When an In atom (neighbours O at 2.11, 2.18, 2.18, 2.27 and 2.38 Å; H at 1.76 Å; nearest metal Zn at 2.98 Å; 1.76 Å from the defect) at interstitial H (charge -1; as H on metal; nearest metals In at 1.8 Å, Ga at 2.0 Å, Ga at 2.6 Å, Zn at 2.8 Å and In at 3.4 Å) in In-Ga-Zn oxide (amorphous, 5:1:3 metal atomic ratio) is calculated with HSE06 ΔSCF on r2SCAN geometries (remark: not checked against measurements; a learned potential made the glass; usually not the lowest form at this charge; without the cell's charged background, about 0.2 eV higher per unit of positive charge), the In 3d core-level binding energy shift relative to the In average in the defect-free film is -0.36 eV. We ran LAK ΔSCF on r2SCAN geometries on an In atom (with a share of the trapped electrons; neighbours O at 2.09, 2.14, 2.14 and 2.28 Å; nearest metal In at 3.08 Å; 1.81 Å from the defect) at an O vacancy holding one H (charge -1; as H on metal; the missing O was bonded to 3 In; nearest metals In at 1.8 Å, In at 1.9 Å, In at 2.2 Å, In at 3.5 Å and In at 3.5 Å) in In2O3 in the amorphous state (remark: not checked against measurements; a learned potential made the glass; it may ionize in a larger cell; metals trap two of the electrons, and in HSE06 such forms are almost never as stable as charge +1; without the cell's charged background, about 0.2 eV higher per unit of positive charge) and found that its In 3d core-level binding energy shift relative to the In average in the defect-free film is -0.25 eV. When an In atom (neighbours O at 2.11, 2.13, 2.14, 2.17 and 2.30 Å; nearest metal Ga at 3.04 Å) in In-Ga-Zn oxide (amorphous, 2:2:1 metal atomic ratio) (defect-free, quenched sample 8) is calculated with r2SCAN ΔSCF (remark: not checked against measurements; a learned potential made the glass), the In 3d core-level binding energy shift relative to the In average in the defect-free film is 0.50 eV. We ran LAK ΔSCF on r2SCAN geometries on an In atom (with a share of the trapped electrons; neighbours O at 2.06, 2.08 and 2.15 Å; nearest metal In at 2.77 Å; 2.06 Å from the defect) at an O vacancy holding one H (charge -1; as H on metal; the missing O was bonded to 2 In and 1 Zn; nearest metals In at 2.1 Å, In at 2.1 Å, Zn at 2.2 Å, Zn at 2.7 Å and Zn at 3.6 Å) in amorphous InGaZnO4 of low density (4.75 g/cm³) (remark: not checked against measurements; a learned potential made the glass; metals trap two of the electrons, and in HSE06 such forms are almost never as stable as charge +1; without the cell's charged background, about 0.2 eV higher per unit of positive charge) and found that its In 3d core-level binding energy shift relative to the In average in the defect-free film is -0.09 eV. We ran r2SCAN ΔSCF on the nearest metal to an H on metal at an O vacancy holding two H (charge +2) in amorphous In-Ga-Zn oxide (In:Ga:Zn = 4:2:3) (remark: not checked against measurements; a learned potential made the glass; without the cell's charged background, about 0.2 eV higher per unit of positive charge) and found that its average In 3d chemical shift at 4 indium sites from the mean indium binding energy in the defect-free film is 0.14 eV, its In 3d XPS binding-energy shift from the element's average in the defect-free film (lowest of 4 sites occupied by In) is -0.15 eV and its In 3d core-level shift (CLS) from the mean In 3d BE of the defect-free film, maximum across the 4 sites that are In is 0.42 eV. When an In atom (with a share of the trapped electrons; neighbours O at 2.07, 2.11 and 2.14 Å; H at 2.40 Å; nearest metal In at 2.79 Å; 2.09 Å from the defect) at an O vacancy holding one H (charge -1; as H on metal; the missing O was bonded to 2 In and 2 Zn; nearest metals Zn at 2.0 Å, Zn at 2.1 Å, In at 2.1 Å, In at 2.3 Å and In at 3.7 Å) in In-Ga-Zn oxide (amorphous, 5:1:6 metal atomic ratio) is calculated with r2SCAN ΔSCF (remark: not checked against measurements; a learned potential made the glass; metals trap two of the electrons, and in HSE06 such forms are almost never as stable as charge +1; includes a lasting rearrangement of the glass; without the cell's charged background, about 0.2 eV higher per unit of positive charge), the In 3d core-level binding energy shift relative to the In average in the defect-free film is -0.16 eV. When an In atom (bonded to 5 O at 2.05 to 2.20 Å; 3.5 Å from the defect's centre; 6.6 Å into the amorphous In3GaZn2O8 from the interface) at an O vacancy with added 2 H (charge +4; 5.7 Å into the amorphous In3GaZn2O8 from the interface) in a stack of amorphous Al2O3 on amorphous In3GaZn2O8 is calculated with r2SCAN ΔSCF on HSE06 geometries (remark: atoms' shifts narrowly missed their lab check; one small model of the interface; includes a wider rearrangement of the stack; the passivant doesn't stay bonded at the defect; the defect has rebonded away from its first site), the ΔBE(In 3d) vs. the interior mean of defect-free amorphous In3GaZn2O8 is 1.20 eV. We ran LAK ΔSCF on r2SCAN geometries on an In atom (with a share of the trapped electrons; neighbours O at 2.07, 2.16 and 2.28 Å; nearest metal In at 3.08 Å; 2.8 Å from the defect) at an O vacancy holding one H (charge -1; as H on metal; the missing O was bonded to 3 In and 1 Zn; nearest metals Zn at 1.8 Å, In at 2.2 Å, In at 2.7 Å, In at 2.8 Å and In at 3.4 Å) in In-Ga-Zn oxide (amorphous, 2:1:1 metal atomic ratio) (remark: not checked against measurements; a learned potential made the glass; it may ionize in a larger cell; metals trap two of the electrons, and in HSE06 such forms are almost never as stable as charge +1; without the cell's charged background, about 0.2 eV higher per unit of positive charge) and found that its In 3d core-level binding energy shift relative to the In average in the defect-free film is -0.62 eV. We ran HSE06 ΔSCF on r2SCAN geometries on an In atom (with a share of the trapped electrons; neighbours O at 2.04, 2.11, 2.18 and 2.35 Å; nearest metal In at 2.94 Å; 2.14 Å from the defect) at an O vacancy (charge 0; the missing O was bonded to 4 In; nearest metals In at 1.9 Å, In at 2.1 Å, In at 2.2 Å, Ga at 3.3 Å and In at 3.6 Å) in amorphous In-Ga oxide (In:Ga = 1:2) (remark: not checked against measurements; a learned potential made the glass) and found that its In 3d core-level binding energy shift relative to the In average in the defect-free film is -0.29 eV. We ran HSE06 ΔSCF on r2SCAN geometries on a H interstitial neighboring a vacancy on the As sublattice in CuAu-type In0.5Ga0.5As (In and Ga in alternate (001) planes (the real alloy is mostly random), charge +2, atom: In with 1 H at 2.02 Å and 3 As at 2.61 to 2.66 Å, 2.0 Å from the defect) (remark: such values missed their lab check, which had only other elements; one k-point can split like atoms by about 0.3 eV) and found that its In 3d core-level binding energy shift from the defect-free crystal is 0.73 eV. We ran LAK ΔSCF on r2SCAN geometries on an In atom (with a share of the trapped electrons; neighbours O at 2.09, 2.10 and 2.17 Å; nearest metal In at 3.01 Å; 1.44 Å from the defect) at an O vacancy (charge 0; the missing O was bonded to 3 In; nearest metals In at 1.4 Å, In at 2.1 Å, In at 2.2 Å, In at 3.2 Å and In at 3.6 Å) in amorphous In-Ga-Zn oxide (In:Ga:Zn = 10:1:1) (remark: not checked against measurements; a learned potential made the glass) and found that its In 3d core-level binding energy shift relative to the In average in the defect-free film is -0.28 eV. When an In atom (bonded to 5 O at 2.07 to 2.46 Å; 0.4 Å into the amorphous InGa3Zn2O8 from the interface) in a stack of a-Al2O3/a-InGa3Zn2O8 stack is calculated with PBEsol ΔSCF on HSE06 geometries (remark: atoms' shifts narrowly missed their lab check; one small model of the interface), the In 3d core-electron binding energy shift (ΔCEBE), with the a-InGa3Zn2O8 interior average set to zero is 0.11 eV, the initial-state component of the indium 3d chemical shift from the mean peak position inside the amorphous InGa3Zn2O8 is -0.04 eV and the final-state term of ΔEB(In 3d) relative to the mean line inside the a-InGa3Zn2O8 is 0.15 eV. When an In atom (with a share of the trapped electrons; neighbours O at 2.11, 2.16, 2.24, 2.25 and 2.28 Å; nearest metal In at 2.91 Å; 2.39 Å from the defect) at an O vacancy holding one H (charge -1; as H on metal; the missing O was bonded to 3 In and 1 Ga; nearest metals In at 2.0 Å, Ga at 2.1 Å, In at 2.2 Å, In at 2.4 Å and Ga at 3.2 Å) in amorphous indium-gallium oxide (1:1 In:Ga) is calculated with HSE06 ΔSCF on r2SCAN geometries (remark: not checked against measurements; a learned potential made the glass; it may ionize in a larger cell; metals trap two of the electrons, and in HSE06 such forms are almost never as stable as charge +1; without the cell's charged background, about 0.2 eV higher per unit of positive charge), the In 3d core-level binding energy shift relative to the In average in the defect-free film is -0.67 eV. When an In atom (with a share of the trapped electrons; neighbours O at 2.23, 2.26, 2.33 and 2.43 Å; nearest metal Zn at 2.97 Å; 3.5 Å from the defect) at interstitial H (charge -1; as a hydroxyl; nearest metals Zn at 2.5 Å, Zn at 2.6 Å, In at 2.7 Å, Ga at 3.0 Å and Zn at 3.0 Å) in In-Ga-Zn oxide (amorphous, 1:3:6 metal atomic ratio) is calculated with LAK ΔSCF on r2SCAN geometries (remark: not checked against measurements; a learned potential made the glass; it may ionize in a larger cell; metals trap two of the electrons, and in HSE06 such forms are almost never as stable as charge +1; includes a lasting rearrangement of the glass; without the cell's charged background, about 0.2 eV higher per unit of positive charge), the In 3d core-level binding energy shift relative to the In average in the defect-free film is -0.99 eV. We ran r2SCAN ΔSCF on the metal atom (of those within 4 Å) whose 1s level changes most at interstitial H (charge +1) in amorphous In-Ga-Zn oxide (In:Ga:Zn = 3:1:2) (remark: not checked against measurements; a learned potential made the glass; without the cell's charged background, about 0.2 eV higher per unit of positive charge; some sites aren't minima in HSE06; some sites include a lasting rearrangement of the glass) and found that its average In 3d binding energy shift of the 4 In atoms coordinated by 5 O, with respect to the In average in the defect-free film is 0.06 eV and its average In 3d binding energy shift of the 6 In atoms coordinated by 6 O, with respect to the In average in the defect-free film is 0.11 eV. We ran HSE06 ΔSCF on an In atom (bonded to 5 O at 2.06 to 2.25 Å; 2.7 Å from the defect's centre; 0.3 Å into the amorphous InGaZnO4 from the interface) at an O vacancy with added H (charge +3; 0.4 Å into the amorphous InGaZnO4 from the interface) in a stack of simulation model 2 of a non-crystalline SiO2 layer over non-crystalline InGaZnO4 (remark: atoms' shifts narrowly missed their lab check; one small model of the interface; includes a wider rearrangement of the stack; atoms move off their sites; the passivant doesn't stay bonded at the defect) and found that its ΔBE(In 3d) vs. the interior mean of defect-free amorphous InGaZnO4 is 1.61 eV. When an In atom (with a share of the trapped electrons; neighbours O at 2.04, 2.15, 2.29 and 2.29 Å; nearest metal Zn at 2.96 Å; 1.92 Å from the defect) at an O vacancy (charge 0; the missing O was bonded to 4 In; nearest metals In at 1.9 Å, In at 2.1 Å, In at 2.2 Å, In at 2.4 Å and Zn at 3.5 Å) in amorphous indium-zinc oxide (1:1 In:Zn) is calculated with r2SCAN ΔSCF (remark: not checked against measurements; a learned potential made the glass; it may ionize in a larger cell), the In 3d core-level binding energy shift relative to the In average in the defect-free film is -0.63 eV. When an In atom (with a share of the trapped electrons; neighbours O at 2.13, 2.14, 2.18 and 2.22 Å; nearest metal In at 3.24 Å; 1.91 Å from the defect) at an O vacancy (charge 0; the missing O was bonded to 3 In; nearest metals In at 1.9 Å, In at 1.9 Å, In at 2.0 Å, Ga at 3.5 Å and In at 3.8 Å) in In-Ga-Zn oxide (amorphous, 3:1:1 metal atomic ratio) is calculated with HSE06 ΔSCF on r2SCAN geometries (remark: not checked against measurements; a learned potential made the glass), the In 3d core-level binding energy shift relative to the In average in the defect-free film is 0.05 eV. When the nearest metal to an H on metal at an O vacancy holding one H (charge -1; with two electrons trapped on metals) in In-Ga-Zn oxide (amorphous, 3:2:1 metal atomic ratio) is calculated with LAK ΔSCF on r2SCAN geometries (remark: not checked against measurements; a learned potential made the glass; without the cell's charged background, about 0.2 eV higher per unit of positive charge; most sites may ionize in a larger cell; some sites include a lasting rearrangement of the glass; most sites are probably less stable than at charge +1), the average In 3d chemical shift at 4 indium sites from the mean indium binding energy in the defect-free film is 0.00 eV, the In 3d XPS binding-energy shift from the element's average in the defect-free film (lowest of 4 sites occupied by In) is -0.26 eV and the In 3d core-level shift (CLS) from the mean In 3d BE of the defect-free film, maximum across the 4 sites that are In is 0.55 eV. When an In atom (neighbours O at 2.10, 2.12, 2.22, 2.25 and 2.64 Å; H at 1.79 Å; nearest metal Ga at 3.25 Å; 1.79 Å from the defect) at interstitial H (charge -1; as H on metal; nearest metals In at 1.8 Å, Ga at 1.8 Å, Zn at 2.8 Å, Ga at 3.0 Å and In at 3.1 Å) in amorphous In-Ga-Zn oxide (In:Ga:Zn = 2:3:1) is calculated with HSE06 ΔSCF on r2SCAN geometries (remark: not checked against measurements; a learned potential made the glass; usually not the lowest form at this charge; without the cell's charged background, about 0.2 eV higher per unit of positive charge), the In 3d core-level binding energy shift relative to the In average in the defect-free film is -0.08 eV. We ran HSE06 ΔSCF on r2SCAN geometries on an In atom (with a share of the trapped electrons; neighbours O at 2.07, 2.15 and 2.27 Å; nearest metal Ga at 2.70 Å; 2.58 Å from the defect) at interstitial H (charge -1; as a hydroxyl; nearest metals In at 2.6 Å, Ga at 2.6 Å, In at 2.6 Å, Ga at 2.9 Å and Ga at 3.3 Å) in In-Ga-Zn oxide (amorphous, 1:2:1 metal atomic ratio) (remark: not checked against measurements; a learned potential made the glass; metals trap two of the electrons, and in HSE06 such forms are almost never as stable as charge +1; includes a lasting rearrangement of the glass; without the cell's charged background, about 0.2 eV higher per unit of positive charge) and found that its In 3d core-level binding energy shift relative to the In average in the defect-free film is 0.05 eV. We ran r2SCAN ΔSCF on HSE06 geometries on an In atom (bonded to 5 O at 2.12 to 2.27 Å; 5.0 Å into the amorphous In2O3 from the interface) in a stack of a-HfO2/a-In2O3 stack (remark: atoms' shifts narrowly missed their lab check; one small model of the interface) and found that its In 3d core-electron binding energy shift (ΔCEBE), with the a-In2O3 interior average set to zero is 0.33 eV. When an In atom (neighbours O at 2.10, 2.17, 2.21, 2.21, 2.25 and 2.28 Å; nearest metal Zn at 3.01 Å) in In-Ga-Zn oxide (amorphous, 1:1:2 metal atomic ratio) (defect-free, quenched sample 6) is calculated with HSE06 ΔSCF on r2SCAN geometries (remark: not checked against measurements; a learned potential made the glass), the In 3d core-level binding energy shift relative to the In average in the defect-free film is 0.03 eV. When an In atom (neighbours O at 2.08, 2.13, 2.15, 2.21, 2.21 and 2.25 Å; nearest metal Ga at 2.82 Å) in In-Ga-Zn oxide (amorphous, 1:4:1 metal atomic ratio) (defect-free, quenched sample 2) is calculated with LAK ΔSCF on r2SCAN geometries (remark: not checked against measurements; a learned potential made the glass), the In 3d core-level binding energy shift relative to the In average in the defect-free film is -0.29 eV. When a metal with a share of the trapped electrons at an O vacancy (charge 0) in amorphous indium-zinc oxide (5:1 In:Zn) is calculated with r2SCAN ΔSCF (remark: not checked against measurements; a learned potential made the glass; most sites may ionize in a larger cell; some sites aren't minima in HSE06; some sites include a lasting rearrangement of the glass), the average In 3d chemical shift at 10 indium sites from the mean indium binding energy in the defect-free film is -0.33 eV, the In 3d XPS binding-energy shift from the element's average in the defect-free film (lowest of 10 sites occupied by In) is -0.69 eV, the In 3d core-level shift (CLS) from the mean In 3d BE of the defect-free film, maximum across the 10 sites that are In is 0.37 eV, the dispersion (1 s.d.) of indium 3d core-level shifts among the 10 such sites occupied by indium is 0.32 eV, the average In 3d binding energy shift of the 3 In atoms coordinated by 3 O, with respect to the In average in the defect-free film is -0.30 eV and the average In 3d binding energy shift of the 3 In atoms coordinated by 4 O, with respect to the In average in the defect-free film is -0.24 eV. We ran r2SCAN ΔSCF on an In atom (neighbours O at 2.02, 2.08, 2.16 and 2.18 Å; H at 1.85 Å; nearest metal In at 3.17 Å; 1.85 Å from the defect) at an O vacancy holding one H (charge -1; as H on metal; the missing O was bonded to 3 In; nearest metals In at 1.5 Å, In at 2.1 Å, In at 2.4 Å, Zn at 2.4 Å and In at 3.6 Å) in amorphous indium-zinc oxide (2:1 In:Zn) (remark: not checked against measurements; a learned potential made the glass; it may ionize in a larger cell; metals trap two of the electrons, and in HSE06 such forms are almost never as stable as charge +1; includes a lasting rearrangement of the glass; without the cell's charged background, about 0.2 eV higher per unit of positive charge) and found that its In 3d core-level binding energy shift relative to the In average in the defect-free film is -0.16 eV. When an In atom (bonded to 5 O at 2.14 to 2.22 Å; 0.6 Å into the amorphous Al2O3 from the interface) in a stack of a-Al2O3/a-InGaZnO4 stack is calculated with r2SCAN ΔSCF on HSE06 geometries (remark: atoms' shifts narrowly missed their lab check; one small model of the interface; the band offset between the layers probably has the wrong sign), the In 3d core-electron binding energy shift (ΔCEBE), with the a-InGaZnO4 interior average set to zero is 0.14 eV. When an In atom (neighbours O at 2.09, 2.10, 2.11, 2.17 and 2.18 Å; nearest metal Zn at 2.89 Å) in amorphous In-Ga-Zn oxide (In:Ga:Zn = 1:3:2) (defect-free, quenched sample 4) is calculated with HSE06 ΔSCF on r2SCAN geometries (remark: not checked against measurements; a learned potential made the glass), the In 3d core-level binding energy shift relative to the In average in the defect-free film is -0.21 eV. We ran r2SCAN ΔSCF on an In atom (with a share of the trapped electrons; neighbours O at 2.16, 2.19, 2.48 and 2.56 Å; nearest metal Ga at 2.61 Å; 1.82 Å from the defect) at an O vacancy holding one H (charge -1; as H on metal; the missing O was bonded to 3 Ga; nearest metals Ga at 1.6 Å, In at 1.8 Å, Ga at 2.1 Å, Ga at 3.1 Å and Ga at 3.4 Å) in amorphous indium-gallium oxide (1:5 In:Ga) (remark: not checked against measurements; a learned potential made the glass; metals trap two of the electrons, and in HSE06 such forms are almost never as stable as charge +1; without the cell's charged background, about 0.2 eV higher per unit of positive charge) and found that its In 3d core-level binding energy shift relative to the In average in the defect-free film is -0.62 eV.